{"compound": "bixbyite In₂O₃", "space_group": "Ia-3, No. 206", "system": "Pᵢ, net charge +5 e", "method": "r2SCAN", "remark": "rough, as an atom is too loosely held to be harmonic", "on-site force constant of P along the softest direction [eV/Å²]": 53.8, "on-site IFC of P (intermediate axis) [eV/Å²]": 60.8, "on-site IFC of P (stiffest axis) [eV/Å²]": 64.2}